Calculated properties

crystal  space group  system  theory  remark  weakest principal silicon-29 hyperfine coupling [MHz]  ²⁹Si principal hyperfine coupling constant (intermediate in magnitude) [MHz]  silicon-29 hyperfine interaction along the principal axis of strongest coupling [MHz]
beta-Si3N4  P63/m  P on Si's site next to Ti on Si's site, charge 0, spin 1/2, about C1 symmetry, nucleus: Si with 4 N at 1.73 to 1.74 Å, 4.59 Å from the atom with the most spin  hybrid DFT (HSE06)  the isotropic part lacks core polarization  -7.96  -8.10  -10.0